- CdZnTeSe (space group R3m): r²SCAN with the gap of HSE06, with independent particles maximum principal long-wavelength index of refraction 2.60, oscillator energy in the single-oscillator model of refractive index dispersion 4.9 eV
- barium magnesium fluoride (BaMgF4) (space group Cmc21): r²SCAN, quasi-harmonic to first order r²SCAN orientation-averaged coefficient of linear thermal expansion at 300 K 17.4 10⁻⁶/K, r²SCAN mean coefficient of linear thermal expansion (CLTE) between 300 and 1000 K 19.1 10⁻⁶/K, thermodynamic Gruneisen parameter γth at T = 300 K from the r2SCAN meta-GGA 1.20, isochoric temperature derivative of pressure at 300 K from r2SCAN 2.95 MPa/K
- MnCo3Al2 intermetallic (space group P4/mmm): r²SCAN+DMFT at 600 K with a fixed double counting, paramagnetic, from the conductivity under 0.5 eV plasma energy from the DMFT conductivity integrated up to 0.5 eV 3.34 eV
- NiAs-type nickel(II) telluride: DFT-r2SCAN heat of formation -0.15 eV/atom [experiment: formation enthalpy -8.52 kcal/mol (NiAs type, 298 K)]